Simulation summary

- Nb2V2CN3 (P2/m): DFT-r2SCAN density ρ 7.253 g/cm3, ⟨dNN⟩ 2.117 Å, a 5.033 Å, unit-cell parameter b 2.916 Å, c 5.332 Å, conventional-cell β 90.82 degrees
- AuGaSn (F4̄3m): DFT-r2SCAN density ρ 9.633 g/cm3, ⟨dNN⟩ 2.784 Å, a 6.429 Å, average Au-site bond length (8 nearest neighbors) 2.784 Å
- ordered Na₂Se₀.₅S₀.₅ (Pmmn), periodic 2/2 multilayer: DFT-PBEsol density ρ 2.317 g/cm3, ⟨dNN⟩ 2.832 Å, a 4.689 Å, unit-cell parameter b 6.629 Å, c 9.361 Å, S–neighbour distance averaged over the 8 closest atoms 2.836 Å
- Ag₄EuMg₂Sr₅ (I4/mmm): DFT-PBEsol density ρ 4.937 g/cm3, ⟨dNN⟩ 3.345 Å, a 5.457 Å, c 24.18 Å, average Eu-site bond length (14 nearest neighbors) 3.508 Å
- BiCaO₆P (P312): DFT-r2SCAN density ρ 5.617 g/cm3, ⟨dNN⟩ 1.844 Å, a 5.079 Å, c 4.977 Å, average Ca-site bond length (6 nearest neighbors) 2.397 Å
- HfNb₃ (Fm3̄m): DFT-r2SCAN density ρ 10.04 g/cm3, ⟨dNN⟩ 2.906 Å, a 6.712 Å, average Hf-site bond length (8 nearest neighbors) 2.906 Å
- Sr2Mo4Si3GeC2 (I4mm): DFT-r2SCAN density ρ 6.127 g/cm3, ⟨dNN⟩ 2.367 Å, a 5.961 Å, c 11.29 Å, Si–neighbour distance averaged over the 5 closest atoms 2.588 Å, Ge–neighbour distance averaged over the 5 closest atoms 2.644 Å
- Br₄GeNa₂ (Cmmm): DFT-r2SCAN density ρ 3.527 g/cm3, ⟨dNN⟩ 2.867 Å, a 8.444 Å, unit-cell parameter b 11.88 Å, c 4.114 Å, average Ge-site bond length (6 nearest neighbors) 2.837 Å
- Na3Ti2CoO6 (C2/m): DFT-r2SCAN density ρ 4.234 g/cm3, ⟨dNN⟩ 2.078 Å, a 5.198 Å, unit-cell parameter b 8.983 Å, c 5.645 Å, conventional-cell β 108.0 degrees
- Li₆NP (P6̄m2), periodic 1/1 multilayer: DFT-HSE06 density ρ 1.567 g/cm3, ⟨dNN⟩ 2.166 Å, a 3.923 Å, c 6.887 Å, P–neighbour distance averaged over the 11 closest atoms 2.489 Å, N–neighbour distance averaged over the 11 closest atoms 2.363 Å
- Cs2Al2SeS3 (Pm): DFT-r2SCAN density ρ 2.889 g/cm3, ⟨dNN⟩ 2.604 Å, a 7.355 Å, unit-cell parameter b 5.895 Å, c 7.466 Å, conventional-cell β 118.5 degrees
- MoSSe (P2₁/m): r2SCAN+rVV10 density ρ 5.811 g/cm3, ⟨dNN⟩ 2.449 Å, a 5.904 Å, unit-cell parameter b 3.229 Å, c 6.205 Å, conventional-cell β 90.45 degrees